{"compound": "Pt₅Zn₄Ga", "space_group": "P4/mmm, #123", "system": "(101) surface, 11.2 Å slab", "method": "DFT-HSE06", "remark": "doubtful: it includes the strain energy of another functional's geometry", "specific surface energy [J/m^2]": 1.69}
{"compound": "ScTi₂PtN", "space_group": "I4/mcm, #140", "system": "(100) surface, 11.4 Å slab", "method": "r2SCAN+SOC", "remark": "doubtful: it includes the strain energy of another functional's geometry", "specific surface energy [J/m^2]": 2.09}
{"compound": "TiCo2P2", "space_group": "P-3m1", "system": "(11-20) surface, 3.6 Å film", "method": "PBEsol+SOC", "remark": "doubtful: it includes the strain energy of another functional's geometry", "specific surface energy [J/m^2]": 2.15}
{"compound": "bismuth trisulfide", "space_group": "R3̄c, #167", "system": "(0001) surface, 6.2 Å slab", "method": "vdW-DF3-opt2", "remark": "doubtful: it includes the strain energy of another functional's geometry", "specific surface energy [J/m^2]": 0.45}